An O atom (bonded to 1 Ga and 2 Zn; to 1 Ga and 3 Zn without the defect; 2.63 Å from the defect) at an O vacancy holding one H (charge -1; as H on metal; the missing O was bonded to 2 Ga and 2 Zn; nearest metals Zn at 1.3 Å, Zn at 1.6 Å, Ga at 2.3 Å, In at 2.8 Å and Ga at 3.2 Å) in amorphous InGaZnO4 cooled from the melt at 3 K/ps was studied in r2SCAN (remark: such values missed their lab check; a learned potential made the glass; it may ionize in a larger cell; metals trap two of the electrons, and in HSE06 such forms are almost never as stable as charge +1), where its quadrupole coupling C_Q of ¹⁷O equals -3.17 MHz and its field-gradient asymmetry η equals 0.74.
An O atom (bonded to 2 In and 1 Zn; 3.20 Å from the defect) at an O vacancy (charge +2; the missing O was bonded to 2 In, 1 Ga and 1 Zn; nearest metals In at 2.1 Å, Zn at 2.4 Å, Ga at 2.4 Å, In at 2.7 Å and In at 3.5 Å) in amorphous In-Ga-Zn oxide (In:Ga:Zn = 2:1:1) was studied in LAK on r2SCAN geometries (remark: such values missed their lab check; a learned potential made the glass; the structure isn't a minimum in HSE06), where its quadrupole coupling C_Q of ¹⁷O equals 6.00 MHz.
Within r2SCAN with semicore states, an O atom (bonded to 2 Ga and 1 Zn at 1.82 to 2.00 Å) in amorphous In-Ga-Zn-O (In:Ga:Zn = 1:2:1) (pristine, quenched model 4) (remark: such values missed their lab check; a learned potential made the glass) is found to have a quadrupole coupling C_Q of ¹⁷O of 5.23 MHz.
An O atom (bonded to 1 In, 1 Ga and 1 Zn; 2.99 Å from the defect) at interstitial H (charge -1; as a hydroxyl; nearest metals Ga at 2.3 Å, In at 2.5 Å, In at 2.7 Å, In at 2.9 Å and Zn at 3.2 Å) in amorphous In-Ga-Zn-O (In:Ga:Zn = 2:2:1) was studied in LAK on r2SCAN geometries (remark: such values missed their lab check; a learned potential made the glass; metals trap two of the electrons, and in HSE06 such forms are almost never as stable as charge +1), where its quadrupole coupling C_Q of ¹⁷O equals 3.76 MHz.
An O atom (bonded to 2 In, 1 Ga and 1 Zn at 1.88 to 2.27 Å) in amorphous In-Ga-Zn-O (In:Ga:Zn = 3:2:1) (pristine, quenched model 2) was studied in r2SCAN with semicore states (remark: such values missed their lab check; a learned potential made the glass), where its quadrupole coupling C_Q of ¹⁷O equals 4.60 MHz.
An O atom (bonded to 4 In; 3.70 Å from the defect) at an O vacancy (charge 0; the missing O was bonded to 4 In; nearest metals In at 2.0 Å, In at 2.0 Å, In at 2.4 Å, In at 2.7 Å and In at 4.0 Å) in In2O3 in the amorphous state was studied in r2SCAN (remark: such values missed their lab check; a learned potential made the glass; it may ionize in a larger cell), where its quadrupole coupling C_Q of ¹⁷O equals -1.85 MHz and its field-gradient asymmetry η equals 0.33.
An O atom (bonded to 2 In and 1 Ga; 3.21 Å from the defect) at an O vacancy holding one H (charge -1; as H on metal; the missing O was bonded to 2 In and 2 Zn; nearest metals In at 1.7 Å, Zn at 1.9 Å, Zn at 2.0 Å, Zn at 2.6 Å and Zn at 3.3 Å) in amorphous In-Ga-Zn-O (In:Ga:Zn = 1:1:2) was studied in LAK on r2SCAN geometries (remark: such values missed their lab check; a learned potential made the glass; it may ionize in a larger cell; metals trap two of the electrons, and in HSE06 such forms are almost never as stable as charge +1; includes a lasting rearrangement of the glass), where its quadrupole coupling C_Q of ¹⁷O equals 2.94 MHz.
An O atom (bonded to 1 In, 1 Ga and 1 Zn at 1.83 to 2.12 Å) in amorphous In-Ga-Zn-O (In:Ga:Zn = 1:3:6) (pristine, quenched model 2) was studied in LAK on r2SCAN geometries (remark: such values missed their lab check; a learned potential made the glass), where its quadrupole coupling C_Q of ¹⁷O equals 3.74 MHz.